Computed values

r2SCAN+U run on cuprosklodowskite (CuU2Si2O10(OH)2·6H2O) finished: EFG Vzz (Cu) = -18.3 ×10²¹ V/m², asymmetry parameter of the electric field gradient at Cu = 0.02, size of the Cu NMR quadrupolar coupling CQ = 97.4 MHz, highest pure quadrupole resonance frequency of copper = 48.7 MHz, EFG Vzz (Si) = -1.93 ×10²¹ V/m², asymmetry parameter of the electric field gradient at Si = 0.36